Simulation summary

RhCl3 adsorbed on the Si-terminated (011) surface of MnP-type RhSi (axes b < a < c) with 20.2 Rh per nm² adsorbed beforehand, cell cross-section 1.58 nm^2
functional: rev-vdW-DF2
remark: an adsorbed state may be short-lived; it may split as it lands
nearest-neighbor distance from adsorbate Rh to surface Rh: 2.53 Å
shortest interfacial Cl–Rh bond, adsorbate Cl to surface Rh: 2.31 Å
longest Rh-Cl bond length in the adsorbate: 2.52 Å

RhCl on Rh(100)
functional: rev-vdW-DF2
nearest-neighbor distance from adsorbate Rh to surface Rh: 2.52 Å
length of the Rh–Cl bond in the adsorbed state: 2.19 Å